Simulation summary

[r2SCAN+rVV10] PbCr2S4 (space group No. 10): ρ = 5.00 g/cc, cohesive energy = 4.17 eV per atom [lab value: PbCr2S4 (hexagonal): density = 4.756 g/cm³ (calculated from measured lattice parameters, X-ray density)]
[r2SCAN+rVV10] Tl2PtCl6 (space group Fm-3m): ρ = 5.95 g/cc, E_compound − E_competing phases = -126 meV/atom, cohesive energy = 3.12 eV per atom [lab value: density = 5.76 g/cm³ (290 K)]
[r2SCAN+rVV10] CaSnI4 (space group No. 11): ρ = 4.55 g/cc, E_compound − E_competing phases = 1 meV/atom, cohesive energy = 3.10 eV per atom
[PBE] SnB2O3F2 (space group P31m): ρ = 4.19 g/cc, E_compound − E_competing phases = -11 meV/atom, cohesive energy = 5.76 eV per atom
[r2SCAN] TaNbC2 (space group No. 194): ρ = 11.10 g/cc, cohesive energy = 8.02 eV per atom, density of states at the Fermi level = 0.224 per eV per atom
[r2SCAN] Ba4Pt3Si (space group P-6m2): ρ = 6.66 g/cc, cohesive energy = 4.42 eV per atom, density of states at the Fermi level = 0.676 per eV per atom
[r2SCAN] K2W4O13 (space group C2): ρ = 5.78 g/cc, E_compound − E_competing phases = 14 meV/atom, cohesive energy = 6.07 eV per atom
[r2SCAN] dibarium titanate (space group No. 42): ρ = 5.96 g/cc, E_compound − E_competing phases = 15 meV/atom, cohesive energy = 6.15 eV per atom [lab value: Ba2TiO4 (P21/c): density = 5.3 g/cm³ (pycnometric)]
[rev-vdW-DF2] CsNaTe (space group No. 129): ρ = 3.95 g/cc, E_compound − E_competing phases = -48 meV/atom
[r2SCAN] sodium dichromate(VI) (space group No. 12), no spin: ρ = 2.71 g/cc, cohesive energy = 4.59 eV per atom [lab value: Na2Cr2O7 (P-1): density = 2.52 g/cm³ (286 K), cohesive energy = 4730.6 kJ/mol (enthalpy of atomisation at 298 K)]
[r2SCAN] SrRh2SbAs (space group No. 107): ρ = 7.53 g/cc, E_compound − E_competing phases = 29 meV/atom, cohesive energy = 4.43 eV per atom, density of states at the Fermi level = 0.60 per eV per atom
[r2SCAN] plumbous fluoride (space group No. 189): ρ = 8.75 g/cc, E_compound − E_competing phases = 19 meV/atom, cohesive energy = 4.06 eV per atom [lab value: PbF2 (PbCl2 type, Pnma): cohesive energy = 244.2 kcal/mol; PbF2 (phase not stated): density = 8.2 g/cm³]